* NiAg2Ir4 [Cm]: MS-PBEl (remark: doubtful: it includes the strain energy of another functional's geometry) energy of formation 0.43 eV per atom